{"compound": "Bi2O2Sr5", "space_group": "Pbam", "method": "r2SCAN meta-GGA", "volume [Å³ per atom]": 28.8}